Compound & Symmetry & Case & Theory & Static dielectric constant κ \\
\hline
tetragonal MgCaSe$_2$ & P4/mmm & - & DFT-PBEsol & 23.5 \\
tetragonal ordered In$_{0.75}$Al$_{0.25}$P & I-42m & -2.4% biaxial strain in the (100) plane, other dimensions held & DFT-PBEsol & 12.4 \\